formula  space group  theory  result
hexagonal Ge1 Ni1 Zr1  No. 189  MACE-MPA-0 (machine-learned potential)  G_VRH 77.08 GPa; VRH Young's modulus 198.1 GPa; elastic stiffness coefficient c11 221.8 GPa; elastic stiffness coefficient c12 103.5 GPa; elastic stiffness coefficient c13 123.7 GPa; elastic stiffness coefficient c33 241.2 GPa
monoclinic Ge1 O6 Si1 Sr2  No. 4  LDA  me* 0.43 m₀